First-principles data

A surface Si atom (bonded to 3 O, and to O of the adsorbate; 2.4 Å below the adsorbate-free surface's top heavy atom) beside reacted O3 (turned into ClO3 (with Cl from the slab, on Si)) on α-cristobalite SiO2(101) with 4.9 Cl per nm² (coverage 0.61 per nm²) was studied in r²SCAN on r²SCAN+rVV10 geometries (remark: other products may be lower), where its Bader charge of Si (ground state) equals 3.22 e and its Bader charge of Si (with the core hole, counting its charge) equals 3.47 e.

Within r²SCAN on r²SCAN+rVV10 geometries, a surface Si atom (bonded to 3 N, and to F of the adsorbate; 0.2 Å below the adsorbate-free surface's top heavy atom; one of 2 alike) beside reacted CHF3 (split into CHF (on N) and 2 × F (on Si)) on adsorbate-free β-Si3N4(0001) (θ = 0.67 nm⁻²) (remark: the surface is metastable, as it has a lower form; other products may be lower) is found to have a Bader charge of Si (ground state) of 3.11 e, a Bader charge of Si (with the core hole, counting its charge) of 3.16 e and a range of the initial-state Si 2p3/2 shifts over the like atoms (highest less lowest) of 0.12 eV.

Within r2SCAN meta-GGA, a substitutional F impurity at the O site complexed with a substitutional Si impurity at the La site (F_O–Si_La) in A-type La2O3 (charge +2, on the O site with 6 La at 2.73 Å, atom: Si with 4 O at 1.65 to 1.68 Å, part of the defect) is found to have a Bader charge of Si (ground state) of 3.15 e.

A Si atom (bonded to 2 H and 2 N, and to Si and 2 Ti of the surface) of intact adsorbed SiH2(NHtBu)2 on clean C54-TiSi2(001) slab (θ = 0.64 nm⁻²) was studied in r²SCAN on r²SCAN+rVV10 geometries (remark: the thin slab distorts; the surface is metastable, as it has a lower form; at best metastable, as a reacted form is lower), where its Bader charge of Si (ground state) equals 2.24 e, its Bader charge of Si (with the core hole, counting its charge) equals 1.35 e and its adsorbate's gain of Bader electrons with the core hole (which overstates the charge transfer) equals 1.14.

Within r²SCAN on r²SCAN+rVV10 geometries, a Si atom (in SiH; bonded to H, and to 3 Rh of the surface) of reacted SiH2 (split into SiH (on Rh) and H (on Rh)) on bare Rh(111) (coverage 1.01 per nm²) (remark: other products may be lower) is found to have a Bader charge of Si (ground state) of 1.62 e, a Bader charge of Si (with the core hole, counting its charge) of 0.43 e and an adsorbate's gain of Bader electrons with the core hole (which overstates the charge transfer) of 1.86.

Within r²SCAN on r²SCAN+rVV10 geometries, a surface Si atom (bonded to H and 2 Si, and to C of the adsorbate; 1.4 Å below the adsorbate-free surface's top heavy atom) beside reacted HCHO (inserted into a surface Si-Si bond) on Si(100)(2×1) with 0.5 ML OH and 0.5 ML H paired on each dimer, with OH confined to one side of the row (θ = 0.85 nm⁻²) (remark: the surface is metastable, as it has a lower form; other products may be lower) is found to have a Bader charge of Si (ground state) of 1.26 e and a Bader charge of Si (with the core hole, counting its charge) of -0.02 e.

A Si atom (in C3H9Si; bonded to 3 C, and to O of the surface) of reacted SiMe3Cl (split into C3H9Si (on O) and Cl (on Hf)) on bare a-HfO2 (θ = 0.84 nm⁻²) was studied in r²SCAN on r²SCAN+rVV10 geometries (remark: one small patch, and a learned potential made the glass; other products may be lower), where its Bader charge of Si (ground state) equals 2.89 e, its Bader charge of Si (with the core hole, counting its charge) equals 2.17 e and its adsorbate's gain of Bader electrons with the core hole (which overstates the charge transfer) equals 0.27.

Within r²SCAN on r²SCAN+rVV10 geometries, a surface Si atom (bonded to 3 C, and to C and Zn of the adsorbate; 0.1 Å below the adsorbate-free surface's top heavy atom) beside reacted ZnEt2 (split into C2H5Zn (on C and Si) and C2H5 (on Si)) on bare 4H-SiC(11-20) (coverage 0.93 per nm²) (remark: other products may be lower) is found to have a Bader charge of Si (ground state) of 2.65 e and a Bader charge of Si (with the core hole, counting its charge) of 1.66 e.